bare Cu(111), surface Cu atom (bonded to 9 Cu, and to Co of the adsorbate; level with the adsorbate-free surface's top heavy atom) beside intact adsorbed CoCp(CO)2, coverage 1.14 per nm²
functional: r2SCAN+rVV10
minimum Cu–Cu bond length: 2.50 Å
largest bond length d(Cu–Cu): 2.55 Å
Cu–Co bond length to the adsorbate: 2.69 Å